1. Ti3Co2 (P4/mmm, tetragonal): r²SCAN cell volume per atom 14.1 Å³ per atom
2. (11-20)-oriented CaScCu2Ge2 surface (P-3m1, trigonal), 4.2 Å film: HSE06 (remark: doubtful: it includes the strain energy of another functional's geometry) surface formation energy 1.26 J/m²
3. (100)-oriented Sc2CoSi2 surface (P4/mbm, tetragonal), 12.2 Å film: PBEsol calculated E_gap 0.00 eV
4. ordered Mg0.5Zn0.5La (P4/mmm, tetragonal): PBEsol lowest ω_opt(Γ) (< 0 if imaginary) 84.51 cm-1
5. (110)-oriented MgZrCo surface (Cmcm, orthorhombic), 12.4 Å film: vdW-DF-cx surface formation energy 1.97 J/m²
6. SrPd5Bi2, (001) thin film, about 12 Å thick (on the ordered crystal's own axes), with Pb for the outermost Bi: HSE06 average DOS within approximately ±0.2 eV of the Fermi level 0.630 states/eV per atom
7. ScMnRuSi2 (I-4m2): PBEsol cell volume per atom 14.9 Å³ per atom
8. Sn2HgS3 (I4/mmm), neutral Hg vacancy, 30-atom cell: MS1 average DOS within approximately ±0.4 eV of the Fermi level 0.239 states/eV per atom